Calculated properties

Calculations on a periodically repeated stack of (001)-oriented TiO2 and SnO2 layers on a common anatase lattice (1 and 1 cation planes in turn, stress-free, space group I-4m2, the ideal anatase cell's axes a ≤ b) with PBEsol on r2SCAN+rVV10 geometries (remark: not checked against measurements) yield a mean Born effective charge Z*aa of Sn of 4.00 e, an average Born effective charge of Sn along the b axis of 4.00 e, a ⟨Z*cc⟩ of Sn of 4.58 e, a mean Born effective charge Z*aa of Ti of 6.47 e, an average Born effective charge of Ti along the b axis of 6.47 e and a ⟨Z*cc⟩ of Ti of 5.13 e.
Calculations on Sn-doped rutile TiO2 (5 Sn replacing Ti in 8 formula units) (one quasi-random cell, stress-free, space group Imm2, the ideal rutile cell's axes a ≤ b) with PBEsol on r2SCAN+rVV10 geometries (remark: not checked against measurements) yield a mean Born effective charge Z*aa of Sn of 4.38 e, an average Born effective charge of Sn along the b axis of 4.38 e, a ⟨Z*cc⟩ of Sn of 4.85 e, a mean Born effective charge Z*aa of Ti of 5.52 e, an average Born effective charge of Ti along the b axis of 5.52 e and a ⟨Z*cc⟩ of Ti of 6.77 e.